Relaxed structures from a DFT study of Hf on Y's site next to interstitial O in Y2O3 (Ia-3); on the Y site with 6 O at a mean 2.28 Å

They can include metastable forms, forms that only their symmetry keeps from distorting, and reference structures, such as a clean host or a free molecule. Many lattices were held, and may come from another functional. Learned potentials proposed many of the starting structures, and made any amorphous part.

A supercell with the defect (1 Hf, 97 O and 63 Y atoms, net moment 1 μB), relaxed in HSE06:
161
Lattice="0 -10.6089 -10.6089 -10.6089 10.6089 0 10.6089 0 -10.6089" pbc="T T T"
Y 5.287 -5.312 -21.173
Y 0.006 -0.003 -21.21
O 6.79 -6.705 -20.142
O 9.561 -9.132 -19.821
O 1.373 -1.052 -19.709
Y 7.607 -5.306 -18.553
Y -2.31 -0.016 -18.546
Y 5.303 -2.65 -18.204
Y 0.006 2.656 -18.216
O 9.237 -6.348 -17.402
O 3.917 -4.257 -17.401
O 1.37 1.032 -17.395
O 6.344 -6.791 -17.285
O 1.054 -3.817 -17.302
O -1.17 -1.584 -17.212
O 3.802 -1.377 -16.951
O -1.494 1.372 -16.954
O 6.792 -3.925 -16.937
Y 5.277 -10.547 -15.922
Y 7.958 -7.591 -15.911
Y 5.296 -5.297 -15.911
Y 2.643 -2.999 -15.918
Y -0.024 -0.009 -15.926
Y 5.305 -0.006 -15.909
Y 2.671 2.326 -15.909
Hf -2.786 -2.289 -15.844
O -1.455 -3.835 -15.077
O 3.8 -6.673 -14.867
O 9.134 -3.921 -14.877
O 1.446 -1.381 -14.877
O -3.827 1.432 -14.869
O -4.262 -1.359 -14.6
O 4.237 -3.807 -14.532
O 6.348 -1.503 -14.531
O -1.504 -1.117 -14.505
O 1.023 1.477 -14.544
O -1.038 3.823 -14.536
O 3.915 -9.538 -14.422
O 6.683 -6.327 -14.423
O 1.348 -4.255 -14.423
O 3.907 1.037 -14.431
Y 5.296 -7.93 -13.608
Y -0.016 -2.646 -13.628
Y -2.384 -5.274 -13.266
Y 2.985 -5.297 -13.258
Y -3.024 0.038 -13.269
Y 2.292 -0.001 -13.272
Y 7.612 -0.007 -13.258
Y -2.296 5.313 -13.268
Y -0.015 -7.944 -12.908
Y -5.194 -2.715 -12.941
Y 5.301 -2.655 -12.915
Y 0.001 2.657 -12.92
O 1.376 -6.349 -12.095
O 6.688 -4.259 -12.11
O -6.652 -1.055 -12.117
O 3.914 -1.044 -12.107
O -1.379 1.036 -12.125
O 1.385 4.257 -12.111
O 4.25 -6.784 -11.991
O -1.061 -3.816 -12.032
O 1.025 -1.497 -12.011
O -4.265 1.498 -11.989
O 6.353 1.476 -11.975
O 4.254 3.806 -11.972
O -1.039 6.8 -12.001
O -3.918 -4.331 -11.929
O 3.812 -3.923 -11.656
O -3.786 -1.389 -11.678
O 6.791 -1.385 -11.654
O 1.486 1.373 -11.662
O -1.488 3.923 -11.659
O 1.489 -9.227 -11.646
O -1.496 -6.693 -11.632
Y 2.655 -7.607 -10.603
Y -0.004 -5.31 -10.614
Y 5.309 -5.302 -10.615
Y -2.653 -3.017 -10.582
Y -7.934 -2.308 -10.622
Y 2.648 -2.305 -10.618
Y -5.304 -0.007 -10.614
Y -0.01 -0.007 -10.617
Y 5.3 -0.003 -10.614
Y -2.655 2.309 -10.608
Y 7.958 2.3 -10.599
Y 2.648 2.992 -10.612
Y 0.011 5.309 -10.624
Y -2.649 7.611 -10.622
O 1.501 -3.926 -9.562
O -1.483 -1.383 -9.557
O -6.782 1.386 -9.56
O 3.813 1.375 -9.571
O -3.809 3.926 -9.567
O 1.492 6.689 -9.57
O -1.492 9.225 -9.54
O -4.264 6.8 -9.264
O 1.054 -6.788 -9.22
O -4.26 -3.815 -9.178
O -6.344 -1.485 -9.226
O 4.256 -1.489 -9.237
O -1.045 1.483 -9.243
O 1.037 3.815 -9.24
O -1.374 -4.262 -9.118
O 1.378 -1.043 -9.134
O 6.675 1.005 -9.085
O -3.92 1.053 -9.114
O 3.907 4.236 -9.093
O -6.671 4.262 -9.117
O -1.366 6.348 -9.144
Y 0.011 -2.657 -8.303
Y 5.301 2.649 -8.299
Y -5.291 2.675 -8.28
Y -0.018 7.943 -8.288
Y -7.607 0.003 -7.956
Y -2.304 -0.007 -7.957
Y 2.99 0.004 -7.967
Y -2.973 5.321 -7.977
Y 2.303 5.305 -7.967
Y 2.342 -5.297 -7.94
Y -0.002 2.641 -7.626
Y -5.296 7.965 -7.631
O -3.924 -1.045 -6.791
O 1.376 1.041 -6.796
O -1.367 4.244 -6.811
O -6.61 6.369 -6.77
O 1.076 -3.812 -6.687
O -1.039 -1.498 -6.683
O -6.345 1.498 -6.679
O 4.233 1.514 -6.693
O -4.227 3.884 -6.659
O -3.877 9.536 -6.673
O -3.681 6.835 -6.483
O 3.828 -1.358 -6.366
O -1.486 1.371 -6.356
O -9.108 3.927 -6.35
O 1.49 3.92 -6.365
Y -2.648 -2.305 -5.3
Y 0.003 -0.003 -5.302
Y 2.634 2.313 -5.3
Y -2.649 2.981 -5.298
Y -10.593 5.312 -5.306
Y 0.016 5.276 -5.342
Y -7.931 7.615 -5.304
Y -5.12 5.433 -5.18
O 1.502 -1.374 -4.261
O -3.811 1.34 -4.268
O -6.747 3.954 -4.258
O 1.032 1.496 -3.921
O -1.047 3.858 -3.924
O -6.373 6.828 -3.903
O -3.55 6.846 -3.928
O -1.375 -1.047 -3.811
O -3.902 4.12 -3.767
O -9.221 6.35 -3.819
Y 0.015 -2.65 -3.006
Y -5.315 2.632 -2.988
Y -7.593 5.306 -2.657
Y 2.318 -0.002 -2.644
O -1.379 1.039 -1.481
O -9.552 9.12 -1.377
O -6.764 6.687 -1.047
